Simulation summary

compound, system, theory, remark, "F binding energy, EF at the valence band top of GaN, reference interstitial F 5.1 Å into GaN, positive when bound [eV]"
"•N≡Ga3 dangling bond with an added F, near the interface of Al₂O₃ on GaN(0001)", "depth 1.2 Å in the GaN, N-polar (000-1) face against Al₂O₃, interface 2", HSE06, "one site in one model; the site was built around H, so may be tight; a lower structure may be missing; not checked against measurements", 2.36